Simulation summary

Task: estimate the r²SCAN+rVV10 and r²SCAN result for defect chalcopyrite MgGa2Se4.
Answer: largest longitudinal e 0.17 C/m², largest longitudinal d 2.9 pC/N, largest shear d 7.6 pC/N, size of hydrostatic d 0.0 pC/N, largest longitudinal g 37.3 mV m/N and largest thickness coupling k2 0.5 %

Q: What does r²SCAN+rVV10 and r²SCAN give for GeSiAsP (space group P3m1)?
A: The largest longitudinal e is 0.15 C/m², the largest longitudinal d is 2.6 pC/N, the largest shear d is 5.1 pC/N, the size of hydrostatic d is 0.9 pC/N, the largest longitudinal g is 28.2 mV m/N and the largest thickness coupling k2 is 0.1 %.

Q: What does r²SCAN+U and HSE06 give for monoclinic Na2MnSiO4 (space group Pc, monoclinic)?
A: The largest longitudinal e is 0.82 C/m², the largest longitudinal d is 13.1 pC/N, the largest shear d is 19.2 pC/N, the size of hydrostatic d is 1.3 pC/N, the largest longitudinal g is 188 mV m/N and the largest thickness coupling k2 is 9.7 %.

Task: estimate the r²SCAN+rVV10 and r²SCAN result for cubic In4As3P (space group P-43m, cubic).
Answer: largest longitudinal e 0.07 C/m², largest longitudinal d 0.8 pC/N, largest shear d 1.4 pC/N, size of hydrostatic d 0.0 pC/N, largest longitudinal g 6.2 mV m/N and largest thickness coupling k2 0.0 %

Q: What does r²SCAN+U and HSE06 give for FeTiO3 (space group Cc)?
A: The largest longitudinal e is 3.28 C/m², the largest longitudinal d is 24.2 pC/N, the largest shear d is 45.0 pC/N, the size of hydrostatic d is 8.8 pC/N, the largest longitudinal g is 75.8 mV m/N and the largest thickness coupling k2 is 16.3 %.

Task: estimate the r²SCAN+U and HSE06 result for monoclinic Bi3MnO7 (space group Pm, monoclinic).
Answer: largest longitudinal e 1.75 C/m², largest longitudinal d 12.0 pC/N, largest shear d 17.1 pC/N, size of hydrostatic d 16.6 pC/N, largest longitudinal g 47.8 mV m/N and largest thickness coupling k2 9.6 %

Q: What does r²SCAN+rVV10 and r²SCAN give for triclinic GeTeSe (space group P1, triclinic)?
A: The largest longitudinal e is 0.23 C/m², the largest thickness coupling k2 is 0.9 %, the largest clamped film e31f is 0.48 C/m² and the largest harvesting figure is 1.6 GPa.

Q: What does r2SCAN give for tetragonal Ga2GeS (space group I-42d, tetragonal)?
A: The largest longitudinal e is 0.51 C/m², the largest longitudinal d is 5.1 pC/N, the largest shear d is 9.5 pC/N, the size of hydrostatic d is 0.0 pC/N, the largest longitudinal g is 36.4 mV m/N and the largest thickness coupling k2 is 1.4 %.